Calculated properties

formula; space group; case; theory; E_exf (HSE06+MBD-FI) [meV/Å^2]
ZrTe₃; P2₁/m, #11; scheme: MBD-FI, parts: layers; HSE06+MBD-FI (on r2SCAN+D4's structures); 22.7
BiSnO₂Br; I4mm, #107; scheme: MBD-FI, parts: layers; HSE06+MBD-FI (on r2SCAN+rVV10's structures); 18.1
Ta₂Se; P4/nmm, #129; scheme: MBD-FI, parts: layers; HSE06+MBD-FI (on r2SCAN+D4's structures); 36.0
BiSnO₂Cl; I4mm, #107; scheme: MBD-FI, parts: layers; HSE06+MBD-FI (on r2SCAN+rVV10's structures); 19.6
Cu₂TcCl₆; R3̄, #148; scheme: MBD-FI, parts: layers; HSE06+MBD-FI (on r2SCAN+rVV10's structures); 13.0
Sb₂TeS₅; Cmcm, #63; scheme: MBD-FI, parts: layers; HSE06+MBD-FI (on r2SCAN+rVV10's structures, with its gain from restacking); 20.6
ZnN2H4Te; P21; scheme: MBD-FI, parts: layers; HSE06+MBD-FI (on r2SCAN+rVV10's structures); 21.9
Ta₂NiSe₄; P3̄m1, #164; scheme: MBD-FI, parts: layers; HSE06+MBD-FI (on r2SCAN+rVV10's structures); 22.4